compound; space group; case; method; remark; highest phonon wavenumber at q = 0 (without LO–TO splitting) [1/cm]
CaCu3Si; I4mm; -; PET-OMat-S (machine-learned potential); without LO-TO splitting; 328
La2Zn2AsSbO2; P4mm; under biaxial strain of +1.6% in the (001) plane; GAM; without LO-TO splitting; 355
Al2BAs3; P3m1; -0.5% axial strain in the [0001] direction; r2SCAN; without LO-TO splitting; 640
BeHgZnS3; Imm2; -1.5% biaxial strain in the (100) plane; r2SCAN+D4; without LO-TO splitting; 552